Simulation summary

formula	symmetry	system	theory	result
hexagonal Y₆FeSn₂ (10-10) surface	P-62m	13.9 Å film	DFT-PBEsol	surface energy σ 1.16 J/m^2
cubic Ti₃In	Pm-3m	Ge-on-In substitution (Ge_In), 1 in 8	rev-vdW-DF2	substitution energy -0.95 eV